Formula, Space group, Case, Functional, Remark, Result
CuSnO6H6, P-1, -, r2SCAN+rVV10, -, formation enthalpy -1.20 eV/atom
Fe8Ti7Sc, Pm-3m, "double counting: fixed, bands: r2scan, kelvin: 600", "r2SCAN+DMFT at 600 K with a fixed double counting, paramagnetic", -, PM-state E_gap (DMFT) 0.0 eV; DMFT mass renormalization 1.16; Sommerfeld constant per formula unit calculated within DMFT 10.2 mJ/(mol K²); largest long-lived local moment along one axis in paramagnetic DMFT 0.05 Bohr magnetons; largest equal-time local moment ⟨m_z²⟩^(1/2) from dynamical mean-field theory (DMFT) 1.58 Bohr magnetons
ZnSrS2, Pmn2_1, -, r2SCAN meta-GGA, -, total magnetic moment per atom 0.00 Bohr magnetons per atom
ZnVC, P4/mmm, -, r2SCAN meta-GGA, -, theoretical bandgap energy 0.00 eV
cubic perovskite TiPbO3, -, (210) face, r2SCAN meta-GGA, -, surface formation energy 0.84 J m⁻²
Ni4CoY, F-43m, -, r2SCAN meta-GGA, -, shear modulus μ 67 GPa; elastic modulus 175 GPa
CoCu7, Fm-3m, -, r2SCAN meta-GGA, -, bulk modulus 161 GPa
In2C, Pma2, -, r2SCAN meta-GGA, -, total magnetic moment per atom 0.00 Bohr magnetons per atom
OsFe2Mn2F15, C2/c, transition: Néel, HSE06 fit to orders, -, "molecular-field Néel point (HSE06 fit to ordered spin states) 381 K; Curie-Weiss temperature from HSE06 energy mapping -392 K; spin-wave bandwidth (HSE06, total-energy mapping) 50 meV; magnon velocity from HSE06 energy mapping 14.4 km/s"
N5H20KTa6Cl20, Cm, -, r2SCAN meta-GGA, -, total magnetic moment per atom 0.00 Bohr magnetons per atom
CoFe3NbSc, R3m, -, revTPSS, the magnetic order is undecided, largest local moment 1.55 Bohr magnetons; magnetisation μ_0M 0.00 T; absolute value of the spin polarization at E_F 0.00 %; energy by which FM order is favored over the best competing order -5 meV per magnetic atom
IrTa, Pmma, -, r2SCAN meta-GGA, -, cell volume per atom 15.9 Å^3/atom